First-principles data

Compound	Symmetry	Theory	Formation energy [eV per atom]
Al2La2TeSe3	Pm	DFT (PBEsol)	-1.31
Sc3AgAs2Se2	P-4m2	SevenNet-l3i5 (machine-learned potential)	-0.88